{"compound": "rhombohedral Pt2S3", "space_group": "R-3m, No. 166", "method": "rev-vdW-DF2", "density of states within about 0.4 eV of the Fermi level [states/eV per atom]": 0.245}
{"compound": "tetragonal AuIn4Rh", "space_group": "P4/mmm, No. 123", "method": "r2SCAN", "lattice constant a [Å]": 4.520, "lattice constant c [Å]": 6.540, "density [g/cm³]": 9.435, "mean distance to the nearest neighbour [Å]": 2.755, "shortest distance between two atoms [Å]": 2.737}
{"compound": "hexagonal BiInNi3", "space_group": "P-6m2, No. 187", "system": "(11-20) face, film thickness 8.5 Å", "method": "r2SCAN", "work function [eV]": 4.4}
{"compound": "LiUN2", "space_group": "I41/amd", "system": "O substituting for N, 1 in 16", "method": "SevenNet-0 (machine-learned potential)", "substitution energy [eV]": -2.5}
{"compound": "murdochite-type Mg6MnO8", "system": "neutral O interstitial, pure-element reservoirs, 30-atom supercell", "method": "HSE06", "defect formation energy [eV]": 2.6}
{"compound": "trigonal P2Sb2Ti3Zr", "space_group": "P3m1, No. 156", "system": "neutral Zr antisite on the Sb site (next to 3 Ti and 3 Zr), 32-site supercell", "method": "PBEsol", "density of states within about 0.4 eV of the Fermi level [states/eV per atom]": 0.567}
{"compound": "Ti3Cu6Al", "space_group": "Amm2", "method": "PET-OMat-S (machine-learned potential)", "bulk modulus [GPa]": 130}
{"compound": "VCr", "space_group": "Imma", "system": "(001) surface, 8.3 Å film", "method": "r2SCAN", "mean distance to the nearest neighbour [Å]": 2.432, "distance between the film's outermost nuclei [Å]": 6.314, "shortest distance between two atoms [Å]": 2.384}